Compound  Space group  System  Method  Remark  Result  experimental value
Ga4Se3S  C2/m, no. 12  nanosheet, 1L  HSE06+D3(BJ)  -  calculated smallest direct gap 3.077 eV; hole mass (harmonic mean over directions) 2.909 m_e  -
(010) Al5NP3As surface  Imm2, no. 44  3.8 Å thick layer  HSE12  -  calculated smallest direct gap 2.551 eV  -
(100) SnSrLi2Se4 surface  I-42m, no. 121  7.0 Å thick layer  hybrid DFT (HSE06)  -  calculated smallest direct gap 3.182 eV  -
BaSr4O5  C2/m  (010) surface, 5.5 Å film  hybrid DFT (HSE06)  -  calculated smallest direct gap 2.120 eV  -
(010) ZrLa2CaO6 surface  P21/c, no. 14  12.0 Å thick layer  hybrid DFT (HSE06)  -  calculated smallest direct gap 4.681 eV  -
ZrSnO3  R-3, no. 148  -  DFT (LDA)  -  calculated smallest direct gap 2.767 eV  -
Hf2Ti2SnS10  C2/m  sheet, 2 layers  HSE06+D3(BJ)  -  calculated smallest direct gap 1.645 eV; hole mass (harmonic mean over directions) 0.326 m_e  -
BeMgSe2  I-42d, no. 122  -  hybrid DFT (HSE06)  -  calculated smallest direct gap 3.653 eV  -
(010) Ga2S2Te surface  Cc, no. 9  6.9 Å thick layer  hybrid DFT (HSE06)  -  calculated smallest direct gap 1.979 eV  -
silicon monoselenide  Cmc21, no. 36  nanosheet, 3 layers thick  DFT (LDA)  -  calculated smallest direct gap 0.577 eV  -
(11-20) Al2InP2Sb surface  P3m1, no. 156  4.1 Å thick layer  HSE12  -  calculated smallest direct gap 2.733 eV  -
(100) stannite copper cadmium germanium selenide surface  -  14.3 Å thick layer  DFT-PBEsol  -  calculated smallest direct gap 0.653 eV  bulk Cu2CdGeSe4 (α, stannite type, I-42m): band gap = 1.29 eV
InCdAgS3  Cm, no. 8  -  DFT-PBEsol  doubtful: the gap is so narrow that the bands may be crossed or inverted  calculated smallest direct gap 0.099 eV  -
LaNaRb2F6  I4/m, no. 87  -  DFT (r2SCAN)  -  calculated smallest direct gap 7.375 eV  -
(100) rubidium tin trichloride surface  P21/m, no. 11  11.0 Å thick layer  HSEsol  -  calculated smallest direct gap 4.282 eV  -
(11-20) Hg2Cd3S2Te3 surface  R3m, no. 160  8.8 Å thick layer  DFT-PBEsol  -  calculated smallest direct gap 1.038 eV  -
(11-20) SnPb2SeTe2 surface  P3m1, no. 156  8.9 Å thick layer  DFT-PBEsol  -  calculated smallest direct gap 0.791 eV  -
LaY3S6  P21/m  (010) surface, 7.9 Å film  DFT-PBEsol  -  calculated smallest direct gap 1.859 eV  -
(010) Ag2MgSiSSe3 surface  Cm, no. 8  8.1 Å thick layer  DFT (r2SCAN)  -  calculated smallest direct gap 1.998 eV  -
(001) KGeTe3 surface  P-1, no. 2  6.5 Å thick layer  HSEsol+SOC  -  calculated smallest direct gap 0.659 eV  -
(100) NaPSe3 surface  P-1, no. 2  17.6 Å thick layer  hybrid DFT (HSE06)  -  calculated smallest direct gap 2.364 eV  -
(010) PdCs2S2 surface  Immm, no. 71  11.0 Å thick layer  mTASK  -  calculated smallest direct gap 1.510 eV  -
(11-20) Zn4HgSe2Te3 surface  R3m, no. 160  6.3 Å thick layer  HISS  -  calculated smallest direct gap 2.610 eV  -
(100) BiAuCaSe3 surface  P21/m, no. 11  15.1 Å thick layer  hybrid DFT (HSE06)  -  calculated smallest direct gap 1.147 eV  -
Rb2CaBr4  C2/m  (001) surface, 8.1 Å film  DFT (LDA)  -  calculated smallest direct gap 3.752 eV  -
Sn6S2SeTe3  C2/m  (010) surface, 12.9 Å film  HISS  -  calculated smallest direct gap 1.242 eV  -
Cd5SSe4  I-4  -  DFT (r2SCAN)  -  calculated smallest direct gap 1.127 eV  -
(11-20) In5N3P2 surface  R3m, no. 160  7.5 Å thick layer  hybrid DFT (HSE06)  -  calculated smallest direct gap 1.129 eV  -
(100) AuFrSe surface  Cmcm, no. 63  3.6 Å thick layer  DFT-PBEsol  -  calculated smallest direct gap 1.478 eV  -
(11-20) Ba4N2HBr surface  R-3m, no. 166  8.0 Å thick layer  DFT (r2SCAN)  -  calculated smallest direct gap 1.270 eV  -
VZnAgO4  -  film, in (100) orientation,, ~8 Å thick, outermost O replaced by S  HISS  -  calculated smallest direct gap 3.205 eV  -
(100) Si2GeSn surface  Fmm2, no. 42  hydrogen-terminated film, 12.1 Å thick  DFT-PBEsol  -  calculated smallest direct gap 0.964 eV  -